CsCrO3Cl [R3m]
functional: PBE
E$_{form}$: -1.8 eV atom⁻¹

HfMnF$_{6}$ [Cmcm, No. 63]
functional: r2SCAN+U
ρ$_{calc}$: 3.79 g/cm3
experiment: HfMnF6 (Fm-3m): density 4.25 g/cm³ (X-ray density, X-ray powder diffraction)

Cd$_{3}$LiRbS$_{4}$ [Cm, No. 8]
functional: r2SCAN
E$_{form}$: -1.0 eV atom⁻¹

RhMg$_{2}$Li [Fm-3m, No. 225], hydrogen interstitial
functional: r2SCAN
interstitial hydrogen binding energy: 0.17 eV
partial atomic volume of a single added H atom: 3.7 Å^3
change in total magnetization of the cell upon insertion of one H atom: 0.00 μB